Simulation summary

1. CO/Mo(110), clean surface, coverage 0.89 per nm², intact: rev-vdW-DF2 shortest bond from adsorbate C to surface Mo 1.97 Å